| Compound | Space group | Functional | E_form [eV per atom] |
|---|---|---|---|
| tetragonal GeBi₂S₂Te₂ | I-4m2 | r²SCAN | -0.06 |